Si-N bond breaking by HF(aq) together with H3O⁺(aq) in a cluster model of polysilazane or H-rich silicon nitride (SiH2(NH2)-NHSiH3), 3 additional explicit water molecules, 1 M preassociated etchant, associative pathway
functional: LC-ωPBE-D3(BJ)/SMD//B3LYP-D4
remark: this method missed its lab check
Gibbs energy of the reactant complex relative to the separated reactants (25 °C): -25.8 kJ/mol
Gibbs energy of the first intermediate relative to the separated reactants (adduct, 25 °C): -29.6 kJ/mol
Gibbs energy of the second transition state relative to the separated reactants (4 H transfers, 25 °C): -17.8 kJ/mol
Gibbs energy of the second intermediate relative to the separated reactants (adduct, 25 °C): -60.9 kJ/mol
Gibbs energy of the third transition state relative to the separated reactants (Si-F forms and H transfer, 25 °C): -38.2 kJ/mol
Gibbs energy of the third intermediate relative to the separated reactants (adduct, 25 °C): -74.4 kJ/mol

breaking of the Si-Si bond in SiH2-SiH2 by HF2⁻ in water (amorphous silicon modeled as the ring SiH2(SiH2)4), 3 additional explicit water molecules, 1 M etchant, associative mechanism
functional: LC-ωPBE-D3(BJ)/SMD//B3LYP-D4
remark: this method missed its lab check
Gibbs energy of the reactant complex relative to the separated reactants (25 °C): 30.2 kJ/mol
Gibbs energy of the first transition state relative to the separated reactants (Si-F forms and 2 H transfers, 25 °C): 70.8 kJ/mol
Gibbs energy of the first intermediate relative to the separated reactants (adduct, 25 °C): 61.0 kJ/mol
Gibbs energy of the second intermediate relative to the separated reactants (with the bond broken and a new group on the center, 25 °C): 105.0 kJ/mol
Gibbs energy of the product complex relative to the separated reactants (25 °C): -52.5 kJ/mol

aqueous cleavage of the Ge-S bond of Ge(OH)3-SGeH3 (a cluster model of sulfur-passivated germanium) by HF with H3O⁺, 3 additional explicit water molecules, 1 M preassociated etchant, associative pathway
functional: ωB97M-V/C-PCM//B3LYP-D4
remark: this method missed its lab check
Gibbs energy of the reactant complex relative to the separated reactants (25 °C): 21.6 kJ/mol
Gibbs energy of the first intermediate relative to the separated reactants (adduct, 25 °C): 52.8 kJ/mol
Gibbs energy of the second transition state relative to the separated reactants (H transfer, 25 °C): 71.2 kJ/mol
Gibbs energy of the second intermediate relative to the separated reactants (adduct, 25 °C): 40.0 kJ/mol
Gibbs energy of the product complex relative to the separated reactants (25 °C): 43.5 kJ/mol

aqueous-phase Ge-H cleavage reaction between HF and the Ge(SiH3)2F-H cluster representing SiGe, 3 additional explicit water molecules, 1 M etchant, associative mechanism
functional: LC-ωPBE-D3(BJ)/SMD//B3LYP-D4
remark: this method missed its lab check
Gibbs energy of the reactant complex relative to the separated reactants (25 °C): 26.3 kJ/mol
Gibbs energy of the intermediate relative to the separated reactants (adduct, 25 °C): 42.0 kJ/mol
Gibbs energy of the second transition state relative to the separated reactants (Ge-H breaks and H transfer, 25 °C): 127.3 kJ/mol
Gibbs energy of the product complex relative to the separated reactants (25 °C): 8.1 kJ/mol

aqueous hydrolysis of the silicon–nitrogen bond by H2O in silicon nitride modeled as the Si(NHSiH3)2(NH2)-NHSiH3 cluster, model with 3 extra explicit waters, reacting associatively in pure water
functional: PBE0-D3(BJ)/SMD//B3LYP-D4
remark: this method missed its lab check
Gibbs energy of the reactant complex relative to the separated reactants (25 °C): 5.3 kJ/mol
Gibbs energy of the first transition state relative to the separated reactants (Si-O forms, 25 °C): 80.5 kJ/mol
Gibbs energy of the first intermediate relative to the separated reactants (adduct, 25 °C): 3.9 kJ/mol
Gibbs energy of the second transition state relative to the separated reactants (2 H transfers, 25 °C): 44.8 kJ/mol
Gibbs energy of the second intermediate relative to the separated reactants (adduct, 25 °C): 24.2 kJ/mol
Gibbs energy of the product complex relative to the separated reactants (25 °C): -25.1 kJ/mol

Si–Ge bond-breaking step in the wet etching of SiGe (modeled by the Si(GeH3)(OH)2-GeH3 cluster) by aqueous HO2⁻ with retention of the etchant's O–O bond, 3 additional explicit water molecules, 1 M etchant, associative mechanism
functional: LC-ωPBE-D3(BJ)/SMD//B3LYP-D4
remark: this method missed its lab check
Gibbs energy of the reactant complex relative to the separated reactants (25 °C): -15.0 kJ/mol
Gibbs energy of the first transition state relative to the separated reactants (Si-O forms, 25 °C): 28.7 kJ/mol
Gibbs energy of the first intermediate relative to the separated reactants (adduct, 25 °C): 6.5 kJ/mol
Gibbs energy of the second transition state relative to the separated reactants (Si-Ge breaks, 25 °C): 19.4 kJ/mol
Gibbs energy of the second intermediate relative to the separated reactants (with the bond broken and a new group on the center, 25 °C): 1.5 kJ/mol
Gibbs energy of the third transition state relative to the separated reactants (H transfer, 25 °C): 11.0 kJ/mol

nucleophilic cleavage by F⁻ of the Si–N bond in the Si(NH2)F2-NH2 cluster model of Si3N4 in aqueous media, 3 additional explicit water molecules, 1 M etchant, associative mechanism
functional: PBE0-D3(BJ)/SMD//B3LYP-D4
remark: this method missed its lab check
Gibbs energy of the reactant complex relative to the separated reactants (25 °C): 37.4 kJ/mol
Gibbs energy of the first transition state relative to the separated reactants (Si-O forms, 25 °C): 45.8 kJ/mol
Gibbs energy of the first intermediate relative to the separated reactants (adduct, 25 °C): 36.1 kJ/mol
Gibbs energy of the second transition state relative to the separated reactants (2 H transfers, 25 °C): 46.3 kJ/mol
Gibbs energy of the second intermediate relative to the separated reactants (adduct, 25 °C): 22.1 kJ/mol
Gibbs energy of the third intermediate relative to the separated reactants (adduct, 25 °C): -11.9 kJ/mol

Zr–N bond cleavage in Zr(OH)3-NH2 (a cluster model of an oxidized zirconium nitride surface) by HF in aqueous solution, 3 extra explicit H2O, [etchant] = 1 M, incoming ligand coordinates to the metal first
functional: ωB97M-V/C-PCM//B3LYP-D4
remark: this method missed its lab check; includes the metal's uptake of water; the metal may hold too few waters
Gibbs energy of the reactant complex relative to the separated reactants (25 °C): -140.3 kJ/mol
Gibbs energy of the first transition state relative to the separated reactants (Zr-F forms, 25 °C): -98.7 kJ/mol
Gibbs energy of the intermediate relative to the separated reactants (with the bond whole and a new group other than water on the metal, 25 °C): -182.8 kJ/mol
Gibbs energy of the second transition state relative to the separated reactants (Zr-N breaks, 25 °C): -121.8 kJ/mol
Gibbs energy of the product complex relative to the separated reactants (25 °C): -169.4 kJ/mol

aqueous Ge(GeH3)F2–H + F⁻ reaction (Ge–H scission, cluster model of germanium), 3 additional explicit water molecules, 1 M etchant, associative mechanism
functional: r2SCAN-D4/SMD//B3LYP-D4
remark: this method missed its lab check
Gibbs energy of the reactant complex relative to the separated reactants (25 °C): 31.1 kJ/mol
Gibbs energy of the first intermediate relative to the separated reactants (adduct, 25 °C): 0.6 kJ/mol
Gibbs energy of the second transition state relative to the separated reactants (Ge-O forms, 25 °C): 53.9 kJ/mol
Gibbs energy of the second intermediate relative to the separated reactants (adduct, 25 °C): 46.9 kJ/mol
Gibbs energy of the third transition state relative to the separated reactants (Ge-H breaks and 3 H transfers, 25 °C): 108.0 kJ/mol
Gibbs energy of the product complex relative to the separated reactants (25 °C): -31.7 kJ/mol

aqueous cleavage of the Ti-N bond of Ti(OH)3-NHTi(OH)3 (a cluster model of the oxidised surface of a nitride of Ti) by water (helped by NH3), hydrolysis in 1 M etchant with 3 extra explicit solvent waters
functional: PBE0-D3(BJ)/SMD//B3LYP-D4
remark: this method missed its lab check; includes the metal's uptake of water; the metal may hold too few waters; forms with a further bridge, which can be much lower, were left out
Gibbs energy of the reactant complex relative to the separated reactants (25 °C): -41.5 kJ/mol
Gibbs energy of the transition state relative to the separated reactants (Ti-N breaks, 25 °C): -12.9 kJ/mol
Gibbs energy of the product complex relative to the separated reactants (25 °C): -95.6 kJ/mol

aqueous cleavage of the Zn-O bond of Zn(OH)(H2O)2-OSn(OH)3 (a cluster model of an oxide of In, Ga, Zn or Sn, such as IGZO or ITO) by F⁻, 3 extra explicit H2O, [etchant] = 1 M, incoming ligand coordinates to the metal first
functional: LC-ωPBE-D3(BJ)/SMD//B3LYP-D4
remark: this method missed its lab check; includes the metal's uptake of water; the metal may hold too few waters; forms with a further bridge, which can be much lower, were left out
Gibbs energy of the reactant complex relative to the separated reactants (25 °C): -62.2 kJ/mol
Gibbs energy of the first transition state relative to the separated reactants (Zn-F forms, 25 °C): -35.6 kJ/mol
Gibbs energy of the intermediate relative to the separated reactants (with the bond whole and a new group other than water on the metal, 25 °C): -88.4 kJ/mol
Gibbs energy of the second transition state relative to the separated reactants (Zn-O breaks, 25 °C): -50.8 kJ/mol
Gibbs energy of the product complex relative to the separated reactants (25 °C): -73.2 kJ/mol

Y-O bond breaking by OH⁻(aq) in Y2O3 modeled as an Y(OH)2(H2O)-OY(OH)2(H2O) cluster, hydrolysis in 1 M etchant with 3 extra explicit solvent waters
functional: ωB97M-V/SMD//B3LYP-D4
remark: this method missed its lab check; includes the metal's uptake of water; the metal may hold too few waters; forms with a further bridge, which can be much lower, were left out
Gibbs energy of the reactant complex relative to the separated reactants (25 °C): -77.1 kJ/mol
Gibbs energy of the transition state relative to the separated reactants (Y-O breaks, 25 °C): -39.2 kJ/mol
Gibbs energy of the product complex relative to the separated reactants (25 °C): -41.7 kJ/mol